Calculated properties

RbAu4TlP2 (I-4); r²SCAN shifted to the HSE06 gap+SOC; index of refraction at 589 nm for light polarized perpendicular to the c-axis: 4.03; index of refraction for c-polarized light (589 nm): 2.87
RaAgAmTe3 (Cmcm); r²SCAN+rVV10; Am-projected spin moment magnitude from a calculation with spin-orbit coupling: 6.03 Bohr magnetons
LiAgIrF6 (C2/c); r²SCAN; calculated band gap: 0.12 eV
CsLaCdS3 (Cmcm); r²SCAN+rVV10; main component Vzz of the EFG tensor at Cs: 3.58 ×10²¹ V/m²; Cs quadrupolar asymmetry parameter ηQ: 0.33; Cs NQCC (absolute value): 0.297 MHz; frequency of the uppermost Cs NQR line: 0.063 MHz; main component Vzz of the EFG tensor at La: -6.12 ×10²¹ V/m²; La quadrupolar asymmetry parameter ηQ: 0.78
C15H18INO (P-1); r²SCAN+rVV10; dNN(C–H): 1.08 Å; dNN(C–O): 1.23 Å; dNN(C–N): 1.37 Å; shortest C–C distance: 1.38 Å; dNN(C–I): 2.10 Å
Sr2ScPd4Sn3 (P-4m2); r²SCAN; n(Sn 5p) per atom summed over filled states: 3.1; barycentre of the filled part of the Sn 5p band referenced to the Fermi energy: -2.60 eV
Hf4FeN2 (Cmcm); r²SCAN; dNN(Hf–N): 2.22 Å; dNN(Hf–Fe): 2.53 Å
Sc8C3S4F (R-3m); r²SCAN; resistivity × MFP, worst axis: 26.2 ×10⁻¹⁶ Ω m²
CaPb3Cl4F4 (P4mm); r²SCAN; n(Pb 6s) per atom summed over filled states: 1.9; VBM-referenced center of mass of the occupied Pb 6s partial DOS: -5.15 eV; n(Pb 6p) per atom summed over filled states: 0.8; VBM-referenced center of mass of the occupied Pb 6p partial DOS: -3.04 eV; n(Cl 3p) per atom summed over filled states: 5.5; VBM-referenced center of mass of the occupied Cl 3p partial DOS: -1.29 eV
KInS2 (R-3m); r²SCAN; average Bader charge of K: 0.80 e; average Bader charge of In: 1.45 e; average Bader charge of S: -1.13 e
La2Ni2Al (P4/mbm); r²SCAN; n(Al 3p) per atom summed over filled states: 2.1; barycentre of the filled part of the Al 3p band referenced to the Fermi energy: -1.93 eV
Mg14CoMnO16 (P4/mmm); r²SCAN+U; K0: 168 GPa
Mg4TiTa3N8 (R-3m); r²SCAN; Ti 3d projected DOS at the Fermi level (states/eV per Ti atom): 0.94; Ta 5d projected DOS at the Fermi level (states/eV per Ta atom): 0.64; N 2p projected DOS at the Fermi level (states/eV per N atom): 0.12
CaMgOS (Pca21); r²SCAN; main component Vzz of the EFG tensor at Ca: -2.36 ×10²¹ V/m²; Ca quadrupolar asymmetry parameter ηQ: 0.95; Ca NQCC (absolute value): 2.33 MHz; frequency of the uppermost Ca NQR line: 0.451 MHz; main component Vzz of the EFG tensor at Mg: 2.72 ×10²¹ V/m²; Mg quadrupolar asymmetry parameter ηQ: 0.08
tantalum trisulphide (P21/m); r²SCAN+rVV10; main component Vzz of the EFG tensor at Ta: 12.8 ×10²¹ V/m²; Ta quadrupolar asymmetry parameter ηQ: 0.50; Ta NQCC (absolute value): 979 MHz; frequency of the uppermost Ta NQR line: 204 MHz
Y2Co (C2/m); r²SCAN; Y 4d projected DOS at the Fermi level (states/eV per Y atom): 0.73; Co 3d projected DOS at the Fermi level (states/eV per Co atom): 0.30